Calculated properties

Crystal & Symmetry & Functional & Modulus of rigidity [GPa] & Elastic modulus [GPa] \\
\hline
Th3P4-type La3Te4 & - & GGA-PBEsol & 29 & 75 \\
Fe3CoB4 & Pm & r²SCAN & 159 & 391 \\
CsAlS2 & I4/mcm & r²SCAN & 12 & 32 \\
CsK2PrSb2O6 & P-3m1 & r²SCAN+rVV10 & 21.5 & 54.2 \\
TiCu2P & I41/amd & r²SCAN & 74 & 194 \\
ordered K1.5Na0.5FeO4 & P-3m1 & r²SCAN & 20 & 51 \\
Ba2Ca2As2O & I4/mmm & r²SCAN & 34 & 82 \\
SrMg2N2 & P-3m1 & r²SCAN+rVV10 & 79 & 189 \\